Computed values

r²SCAN on HSE06 geometries run on wurtzite AlN (space group #186), Mg-Ti pair (MgAl–TiAl), charge -1, spin 1/2, about Cs symmetry, nucleus: Al with 4 N at 1.85 to 1.89 Å, 3.03 Å from the atom with the most spin, mean of 2 alike finished: aluminum-27 nuclear quadrupole coupling eQV_zz/h = -3.39 MHz, site spin magnetisation (Voronoi-cell integration) = 0.005 electrons
r²SCAN on HSE06 geometries run on N2OSi2 (space group #36), Al-B pair (AlSi–BSi), charge +1, spin 3/2, about C1 symmetry, nucleus: Al with 1 O at 1.67 Å and 3 N at 1.79 to 1.90 Å, part of the defect, 1.89 Å from the atom with the most spin finished: aluminum-27 nuclear quadrupole coupling eQV_zz/h = -9.43 MHz, site spin magnetisation (Voronoi-cell integration) = -0.008 electrons
HSE06 run on hexagonal La2O3, Al-F pair (AlLa–FO), charge 0, spin 1/2, on the O site with 6 La at a mean 2.73 Å, about C1 symmetry, nucleus: Al with 4 O at 1.79 to 1.81 Å, part of the defect, 3.95 Å from the atom with the most spin (remark: the cell is far too small for this state) finished: aluminum-27 nuclear quadrupole coupling eQV_zz/h = 8.17 MHz, η_Q = 0.11, site spin magnetisation (Voronoi-cell integration) = 0.004 electrons, net s-electron spin within the atom's projector augmented-wave sphere = 0.002 electrons, integrated p spin density inside the atomic PAW sphere = 0.001 electrons, d contribution to the site's PAW-sphere spin magnetisation = 0.001 electrons
HSE06 run on theta-Al2O3 (space group C2/m), Ga on Al's site next to Mg on Al's site, charge +1, spin 1, on the Al site with 4 O at a mean 1.77 Å and the Al site with 6 O at a mean 1.93 Å, about C1 symmetry, nucleus: Al with 4 O at 1.73 to 1.83 Å, 3.56 Å from the atom with the most spin finished: aluminum-27 nuclear quadrupole coupling eQV_zz/h = 10.4 MHz, η_Q = 0.36, site spin magnetisation (Voronoi-cell integration) = -0.004 electrons, net s-electron spin within the atom's projector augmented-wave sphere = -0.003 electrons, integrated p spin density inside the atomic PAW sphere = -0.005 electrons, d contribution to the site's PAW-sphere spin magnetisation = 0.001 electrons
HSE06 run on HfZrO4 (space group Pc), Al on Hf's site next to Ta on Hf's site, polar orthorhombic phase, Hf and Zr in alternate (001) planes, charge -1, spin 1/2, about C1 symmetry, nucleus: Al with 6 O at 1.89 to 2.12 Å, part of the defect, 3.75 Å from the atom with the most spin finished: aluminum-27 nuclear quadrupole coupling eQV_zz/h = 2.57 MHz, η_Q = 0.57, site spin magnetisation (Voronoi-cell integration) = 0.000 electrons
r²SCAN on HSE06 geometries run on monoclinic HfO2 (space group P21/c), Al on Hf's site next to Sc on Hf's site, charge -1, spin 1/2, about C1 symmetry, nucleus: Al with 6 O at 1.84 to 2.18 Å, part of the defect, 1.87 Å from the atom with the most spin (remark: this charge is never the stable one) finished: aluminum-27 nuclear quadrupole coupling eQV_zz/h = -4.33 MHz, site spin magnetisation (Voronoi-cell integration) = -0.005 electrons
DD-PBE0 on HSE06 geometries run on cubic diamond (C), Al–vacancy pair (AlC–VC), charge 0, spin 1/2, about Cs symmetry, nucleus: Al with 6 C at 1.98 to 2.06 Å, part of the defect, 2.06 Å from the atom with the most spin finished: aluminum-27 nuclear quadrupole coupling eQV_zz/h = 2.82 MHz, site spin magnetisation (Voronoi-cell integration) = 0.022 electrons